Computed values

the aqueous cleavage of the Si-H bond of Si(SiH3)2F-H (a cluster model of silicon) by water, 3 further explicit waters, in pure water, associative path by DLPNO-CCSD(T)/CBS//B3LYP-D4 plus ωB97M-V/SMD solvation (remark: this method missed its lab check) => Gibbs free energy barrier at 25 °C (largest rise from the reactants or any preceding minimum) 89.3 kJ mol⁻¹, log10 of the reaction rate per bond in 1/s from the Eyring equation for pure water at 25 °C -2.9
aqueous Si-N bond scission in Si(NH$_{2}$)F$_{2}$-NH$_{2}$ (a cluster representing silicon nitride) by HF in the presence of H$_{3}$O⁺, associative mechanism, 3 additional explicit waters, preformed etchant complex at 1 mol/L by PBE0-D3(BJ)/SMD//B3LYP-D4 (remark: this method missed its lab check; ωB97M-V's Si-N barriers are far below those from measured etch rates) => Gibbs free energy barrier at 25 °C (largest rise from the reactants or any preceding minimum) 74.0 kJ mol⁻¹, log10(k$_{Eyring}$/s⁻¹) per bond at 25 °C with 1 mol/L pre-associated etchant -0.2
Si-Si cleavage reaction between F⁻(aq) and the Si(SiH$_{3}$)$_{2}$(OH)-SiH$_{3}$ cluster model of silicon, microsolvated by 3 extra waters, 1 mol/L etchant, associative route, not the most favorable path found by ωB97M-V/SMD//B3LYP-D4 (remark: this method missed its lab check; rough, as a constrained structure stands in for a saddle) => Gibbs free energy barrier at 25 °C (largest rise from the reactants or any preceding minimum) 75.3 kJ mol⁻¹
the aqueous cleavage of the Si-O bond of Si(CH2NH2)(OH)2-OSiH3 (a cluster model of a low-k film or a silane's monolayer) by F⁻, 3 further explicit waters, etchant at 1 mol/L, associative path by ωB97M-V/SMD//B3LYP-D4 (remark: this method missed its lab check) => Gibbs free energy barrier at 25 °C (largest rise from the reactants or any preceding minimum) 42.7 kJ mol⁻¹, log10 k (Eyring, per bond, k in s⁻¹, 25 °C, 1 M etchant) 5.3, decimal logarithm of the second-order Eyring rate coefficient per bond in dm³ mol⁻¹ s⁻¹ at 25 °C and infinite dilution 6.1
hydrolytic scission of the Si–N linkage of Si(NHSiH$_{3}$)$_{2}$F-NHSiH$_{3}$, a molecular model of silicon nitride, facilitated by F⁻ in aqueous medium, with 3 extra explicit water molecules and 1 M etchant, via an associative route by LC-ωPBE-D3(BJ)/SMD//B3LYP-D4 (remark: this method missed its lab check; ωB97M-V's Si-N barriers are far below those from measured etch rates) => Gibbs free energy barrier at 25 °C (largest rise from the reactants or any preceding minimum) 69.8 kJ mol⁻¹, log10 k (Eyring, per bond, k in s⁻¹, 25 °C, 1 M etchant) 0.6
Si–N bond cleavage in Si(OH)$_{3}$-NHSiF$_{3}$ (silicon nitride cluster model) via acid hydrolysis with aqueous H$_{3}$O⁺, with 3 extra explicit water molecules and 1 M etchant, via an associative route by LC-ωPBE-D3(BJ)/SMD//B3LYP-D4 (remark: this method missed its lab check; probably too high, as the hydronium must stay beside the bond; ωB97M-V's Si-N barriers are far below those from measured etch rates) => Gibbs free energy barrier at 25 °C (largest rise from the reactants or any preceding minimum) 86.6 kJ mol⁻¹, log10 k (Eyring, per bond, k in s⁻¹, 25 °C, 1 M etchant) -2.4
aqueous cleavage of the Ti-N bond of Ti(NH2)3-NHTi(NH2)3 (a cluster model of a nitrogen-rich nitride of Ti) by HF2⁻, with 3 extra explicit water molecules and 1 M etchant, route where the new group first attaches to the metal by ωB97M-V/C-PCM//B3LYP-D4 (remark: this method missed its lab check; the metal has fewer neighbors than in many solids, so may react far more easily than its film; the metal may hold too few waters; ωB97M-V's barriers on metals are below measured ones; forms with a further bridge, which can be much lower, were left out) => maximum Gibbs energy rise from the reactants or any on- or off-path minimum to a later transition state at 25 °C 31.8 kJ mol⁻¹, log10 k (Eyring, per bond, k in s⁻¹, 25 °C, 1 M etchant) 7.2
hydrolysis of the Sn–O bond in the SnO$_{2}$ cluster model Sn(OH)$_{3}$-OSn(OH)$_{3}$ by H2O in aqueous solution, pure-water hydrolysis, 2 explicit water molecules added by ωB97M-V/C-PCM//B3LYP-D4 (remark: this method missed its lab check; rough, as its top isn't a saddle; the metal has fewer neighbors than in many solids, so may react far more easily than its film; the metal may hold too few waters; ωB97M-V's barriers on metals are below measured ones; forms with a further bridge, which can be much lower, were left out) => Gibbs free energy barrier at 25 °C (largest rise from the reactants or any preceding minimum) 48.0 kJ mol⁻¹, log10 of the reaction rate per bond in 1/s from the Eyring equation for pure water at 25 °C 4.4
aqueous cleavage of the Si-O bond of Si(OH)3-OCH3 (a cluster model of deposited SiO2) by F⁻, with 3 extra explicit water molecules and 1 M etchant, via an associative route by r2SCAN-D4/SMD//B3LYP-D4 (remark: this method missed its lab check) => Gibbs free energy barrier at 25 °C (largest rise from the reactants or any preceding minimum) 58.3 kJ mol⁻¹, log10 k (Eyring, per bond, k in s⁻¹, 25 °C, 1 M etchant) 2.6
the aqueous cleavage of the P-O bond of PO(OH)2-OSi(OH)3 (a cluster model of phosphosilicate glass) by HF with H3O⁺, 3 further explicit waters, etchant at 1 mol/L, its parts already together, an alternative to the lowest path found, associative path by LC-ωPBE-D3(BJ)/SMD//B3LYP-D4 (remark: this method missed its lab check) => Gibbs free energy barrier at 25 °C (largest rise from the reactants or any preceding minimum) 102.9 kJ mol⁻¹
aqueous Ge-O scission with HF$_{2}$⁻ as the etching species (GeCl$_{2}$(OH)-OGeH$_{3}$ cluster for GeO$_{2}$), +3 explicit H2O, 1 M etchant, associative route, 2nd alternative to the lowest route found by r2SCAN-D4/SMD//B3LYP-D4 (remark: this method missed its lab check) => Gibbs free energy barrier at 25 °C (largest rise from the reactants or any preceding minimum) 30.7 kJ mol⁻¹
the aqueous oxidation of the Si-Si bond of SiH2(OH)-SiF3 (a cluster model of silicon) by HO2⁻, 3 further explicit waters, etchant at 1 mol/L, multistep oxidation by ωB97M-V/SMD//B3LYP-D4 (remark: this method missed its lab check) => Gibbs free energy barrier at 25 °C (largest rise from the reactants or any preceding minimum) 37.5 kJ mol⁻¹, log10 k (Eyring, per bond, k in s⁻¹, 25 °C, 1 M etchant) 6.2
Si-N bond scission by aqueous HF in Si(NH$_{2}$)$_{2}$F-NH$_{2}$ (a model cluster for Si3N4), microsolvated by 3 extra waters, 1 mol/L etchant, associative route, not the most favorable path found by ωB97M-V/C-PCM//B3LYP-D4 (remark: this method missed its lab check; ωB97M-V's Si-N barriers are far below those from measured etch rates) => Gibbs free energy barrier at 25 °C (largest rise from the reactants or any preceding minimum) 45.7 kJ mol⁻¹
aqueous cleavage of the Si-O bond of Si(OSiH3)2(CH3)-OSiH3 (a cluster model of a low-k organosilicate) by water (helped by NH4⁺), with 3 extra explicit water molecules and 1 M etchant, via an associative route by ωB97M-V/SMD//B3LYP-D4 (remark: this method missed its lab check) => Gibbs free energy barrier at 25 °C (largest rise from the reactants or any preceding minimum) 119.9 kJ mol⁻¹, log10 k (Eyring, per bond, k in s⁻¹, 25 °C, 1 M etchant) -8.2, decimal logarithm of the second-order Eyring rate coefficient per bond in dm³ mol⁻¹ s⁻¹ at 25 °C and infinite dilution -8.2
the aqueous cleavage of the Nb-N bond of NbO(OH)2-NHNbO(OH)2 (a cluster model of the oxidised surface of a nitride of Nb) by H2O2 (keeping its O-O bond), 3 further explicit waters, etchant at 1 mol/L, a path on which the metal first binds the new group by ωB97M-V/C-PCM//B3LYP-D4 (remark: this method missed its lab check; rough, as its top isn't a saddle; the metal has fewer neighbors than in many solids, so may react far more easily than its film; the metal may hold too few waters; ωB97M-V's barriers on metals are below measured ones; forms with a further bridge, which can be much lower, were left out) => maximum Gibbs energy rise from the reactants or any on- or off-path minimum to a later transition state at 25 °C 41.7 kJ mol⁻¹, log10 k (Eyring, per bond, k in s⁻¹, 25 °C, 1 M etchant) 5.5
the aqueous cleavage of the Si-Si bond of SiHF2-SiH3 (a cluster model of silicon) by F⁻, 3 further explicit waters, etchant at 1 mol/L, associative path by DLPNO-CCSD(T)/CBS//B3LYP-D4 plus ωB97M-V/SMD solvation (remark: this method missed its lab check) => Gibbs free energy barrier at 25 °C (largest rise from the reactants or any preceding minimum) 73.4 kJ mol⁻¹, log10 k (Eyring, per bond, k in s⁻¹, 25 °C, 1 M etchant) -0.1